Simulation summary

compound	symmetry	theory	result
Ir1 Sb1 Te1	P2_1/c, monoclinic	r2SCAN with spin–orbit coupling	band gap E_g including spin-orbit coupling (r2SCAN) 0.00 eV
Cu1 Pd1 Rh1 Zr1	Pmmm, orthorhombic	DFT (r2SCAN)	cell volume per atom 15 A^3/atom
CsCdP	P4/nmm	r2SCAN+rVV10 shifted to the HSE06 gap	calculated absorption edge offset above E_g 0.71 eV; direct absorption onset at α = 10 μm⁻¹ 2.74 eV; α at 589 nm (direct transitions only) 4.9 per μm; ideal solar cell efficiency η (thickness L = 0.5 μm, direct absorption) 16.3 %
C15 CaPt2	Fd-3m, cubic	DFT (r2SCAN)	PDOS(E_F) of calcium 3d orbitals per eV per atom of Ca 0.26; PDOS(E_F) of platinum 5d orbitals per eV per atom of Pt 0.59